DFT results

Within DFT (r2SCAN), Ba7Ge3N2 (space group Cmmm) is found to have an average QTAIM charge of Ba of 1.18 e, an average QTAIM charge of Ge of -1.52 e and an average QTAIM charge of N of -1.85 e. Within DFT (r2SCAN), AgNa5Ge2S7 (space group #15) is found to have an average QTAIM charge of Na of 0.87 e, an average QTAIM charge of Ag of 0.38 e, an average QTAIM charge of Ge of 1.42 e and an average QTAIM charge of S of -1.08 e. AcCrO4Cl (space group C2/m) was studied in DFT (r2SCAN), where its average QTAIM charge of Cr equals 2.22 e, its average QTAIM charge of Ac equals 2.40 e, its average QTAIM charge of Cl equals -0.75 e and its average QTAIM charge of O equals -0.97 e. Co6Zr2C (space group #225) was studied in DFT (r2SCAN), where its average QTAIM charge of Zr equals 1.58 e, its average QTAIM charge of Co equals -0.34 e and its average QTAIM charge of C equals -1.12 e. monoclinic HoP5O14 (space group #15) was studied in DFT (r2SCAN), where its average QTAIM charge of Ho equals 2.41 e, its average QTAIM charge of P equals 3.88 e and its average QTAIM charge of O equals -1.56 e. Zn4IrNiLa2 (space group #38) was studied in DFT (r2SCAN), where its average QTAIM charge of La equals 1.38 e, its average QTAIM charge of Ni equals -0.72 e, its average QTAIM charge of Ir equals -1.40 e and its average QTAIM charge of Zn equals -0.16 e. Within DFT (r2SCAN), Sn4O9P2 (space group #2) is found to have an average QTAIM charge of Sn of 1.44 e, an average QTAIM charge of P of 3.88 e and an average QTAIM charge of O of -1.50 e. Within r²SCAN+rVV10, VOF3 (space group #14) is found to have an average QTAIM charge of V of 2.41 e, an average QTAIM charge of O of -0.59 e and an average QTAIM charge of F of -0.61 e.